{"formula": "missing O atom with H added, near the boundary of amorphous La2O3 on amorphous SiO2", "case": "6.1 Å into the amorphous La2O3 from interface 1", "xc": "r2SCAN meta-GGA", "remark": "one site in one model; a metastable level in HSE06; the passivant doesn't stay bonded at the defect; includes a wider rearrangement of the stack; its depth differs with its charge; the same calculation in HSE06 missed its lab check", "+2/+1 CTL referenced to the VBM of amorphous La2O3 [eV]": 1.66}